KHg2Cl5 [Immm] by HSE06 (remark: doubtful: it includes the strain energy of another functional's geometry) => formation energy -0.91 eV/atom
WAu5Pd2 [Fmmm] by LDA (remark: doubtful: it includes the strain energy of another functional's geometry) => formation energy 0.14 eV/atom